First-principles data

formula, system, functional, remark, thermodynamically stable charge state for all Fermi levels in the gap of amorphous InGa3Zn2O8 [e]
H_i point defect near the interface of a-HfO2 on a-InGa3Zn2O8, "z = 4.9 Å into a-InGa3Zn2O8 (z = 0 at interface 1), nearest bonded atoms 1 O at q = +1, 1 Ga and 1 Zn at q = -1", DFT (r2SCAN), one site in one model; shallow levels aren't counted; its depth differs with its charge, 1
near-interface oxygen vacancy in a-Al2O3/a-InGa3Zn2O8, "z = 4.0 Å into a-Al2O3 (z = 0 at interface 2), bonding neighbors: 3 Al", DFT (r2SCAN), one site in one model; shallow levels aren't counted; the defect moves or rebonds away from this site; a lower structure may be missing, 2